{"compound": "Hf2ZnN", "space_group": "P63/mmc", "method": "r2SCAN meta-GGA", "density [g/cm³]": 11.66, "mean distance to the nearest neighbour [Å]": 2.399, "lattice constant a [Å]": 3.221, "lattice constant c [Å]": 13.83, "mean distance from the Hf site to its 3 nearest neighbours [Å]": 2.233}
{"compound": "Hf2NbRh6Zn3", "space_group": "Immm", "method": "HSEsol", "density of states within about 0.4 eV of the Fermi level [states/eV per atom]": 0.295}
{"compound": "ordered GaP0.5As0.25Sb0.25", "space_group": "I-4", "method": "r2SCAN meta-GGA", "mean electron mass [m_e]": 0.10}
{"compound": "YInO3", "space_group": "Pna21", "system": "on the lattice of BiInO3", "method": "DFT (PBEsol)", "lowest optical phonon at the zone centre (negative if imaginary) [cm⁻¹]": 87.66, "mean electronic relative permittivity": 4.875, "long-wavelength refractive index (mean over directions)": 2.208}
{"compound": "Ca2PbCl6", "space_group": "C2/m", "method": "MS1", "mean electron mass [m_e]": 0.94}
{"compound": "Au2ZnGeSe4", "space_group": "I-4", "method": "MS0", "calculated band gap [eV]": 0.00}
{"compound": "Zr4Pd4LiAg3", "space_group": "Imm2", "method": "r2SCAN+SOC", "remark": "doubtful: it includes the strain energy of another functional's geometry", "energy of formation [eV/atom]": -0.44}
{"compound": "Y3As2", "space_group": "R-3m", "method": "HSE06 hybrid DFT", "volume [Å³/atom]": 27.9}